1. first transition state in the aqueous cleavage of the Si-O bond of Si(OSiH3)2(O⁻)-OSiH3 (a cluster model of SiO2 in an alkali) by water, 3 further explicit waters, in pure water, associative path; at this point: Si-O forms and H transfer: ωB97M-V/SMD//B3LYP-D4 Si-O Wiberg bond order (bond to the leaving group) 0.64, intrinsic atomic orbital charge on the central Si 1.90 e, intrinsic atomic orbital charge on the leaving O -1.03 e, Si-O Wiberg bond order (forming bond) 0.19
2. Si(OH)F₂-OSiH₃ cluster model of SiO₂ at the third transition state of silicon–oxygen bond scission by OH⁻ in water, 4 further explicit waters, etchant at 1 mol/L, associative path; at this point: Si-O breaks: ωB97M-V/SMD//B3LYP-D4 Si-O Wiberg bond order (bond to the leaving group) 0.13, intrinsic atomic orbital charge on the central Si 2.01 e, intrinsic atomic orbital charge on the leaving O -1.04 e
3. second intermediate of the Si(OH)₂F–OSiH₃ cluster (modelling SiO₂) during hydrolytic cleavage of its Si–O bond in water, 6 further explicit waters, in pure water, associative path; at this point: adduct: ωB97M-V/SMD//B3LYP-D4 Si-O Wiberg bond order (bond to the leaving group) 0.51, intrinsic atomic orbital charge on the central Si 1.90 e, intrinsic atomic orbital charge on the leaving O -1.02 e
4. third transition state in the aqueous cleavage of the Si-O bond of Si(OH)3-OAl(OH)2(H2O) (a cluster model of a silicate of Al) by acid hydrolysis with H3O⁺, 3 further explicit waters, etchant at 1 mol/L, associative path; at this point: Si-O breaks: ωB97M-V/SMD//B3LYP-D4 Si-O Wiberg bond order (bond to the leaving group) 0.17
5. the third transition state in the aqueous cleavage of the Si-O bond of Si(OH)2-O in the ring Si(OH)2O(SiH2O)2 (a cluster model of strained SiO2) by HF with HCl, 3 further explicit waters, etchant at 1 mol/L, its parts already together, associative path; at this point: Si-O breaks and H transfer: ωB97M-V/SMD//B3LYP-D4 Si-O Wiberg bond order (bond to the leaving group) 0.41, intrinsic atomic orbital charge on the central Si 1.93 e, intrinsic atomic orbital charge on the leaving O -0.94 e
6. first intermediate in the aqueous cleavage of the Si-O bond of SiF3-OSn(OH)3 (a cluster model of a silicate of Sn) by H3PO4, 3 further explicit waters, etchant at 1 mol/L, associative path; at this point: adduct: ωB97M-V/SMD//B3LYP-D4 Si-O Wiberg bond order (bond to the leaving group) 0.78, intrinsic atomic orbital charge on the central Si 1.99 e, intrinsic atomic orbital charge on the leaving O -1.05 e
7. first transition state in the aqueous cleavage of the Si-O bond of Si(NH2)2(OH)-OSiH3 (a cluster model of silicon oxynitride) by two HF, 3 further explicit waters, etchant at 1 mol/L, its parts already together, associative path; at this point: Si-F forms and H transfer: ωB97M-V/SMD//B3LYP-D4 Si-O Wiberg bond order (bond to the leaving group) 0.75, intrinsic atomic orbital charge on the central Si 1.86 e, intrinsic atomic orbital charge on the leaving O -1.01 e, Si-F Wiberg bond order (forming bond) 0.14
8. second transition state in the aqueous cleavage of the Si-O bond of Si(OH)3-OH by HF2⁻, 6 further explicit waters, etchant at 1 mol/L, associative path; at this point: H transfer: ωB97M-V/SMD//B3LYP-D4 Si-O Wiberg bond order (bond to the leaving group) 0.53, intrinsic atomic orbital charge on the central Si 1.91 e, intrinsic atomic orbital charge on the leaving O -0.83 e